orthorhombic C1 N3 Nb4 (space group Cmmm), under +2.25% shear between [001] and [010] / r2SCAN / average nearest-neighbour interatomic distance 2.181 angstrom / shortest center-to-vertex distance in the Nb coordination polyhedron 2.138 angstrom / distance from Nb to its farthest first-shell neighbor 2.297 angstrom
tetragonal Ir1 Ru1 Si4 (space group P4/mmm), constrained to the RuCoSi₄ lattice / PBE / average nearest-neighbour interatomic distance 2.383 angstrom / mean distance between the iridium site and the 8 closest atoms 2.404 angstrom